When the reaction O-AlMe2* + iPrOH → O-AlMe(OiPr)* + CH4 (co-reactant's ligand exchange; following O-H* + AlMe3 → O-AlMe2* + CH4; the grafted Al is bonded to one O and one OH of the surface) on SiO2(101) (α-cristobalite, 4.9 single silanols/nm²) (in-plane supercell area of 1.63 nm²) is calculated with r2SCAN+rVV10, the TS bond length of the new Al-O bond is 1.89 angstrom, the TS bond length of the new H-O bond is 1.33 angstrom, the TS bond length of the new H-C bond is 1.40 angstrom, the transition-state O-H bond length, shorter of the two bonds broken is 1.10 angstrom, the interatomic O-H distance at the TS for the longer of two bonds that break is 1.24 angstrom and the TS bond length of the scissile Al-C bond is 2.08 angstrom.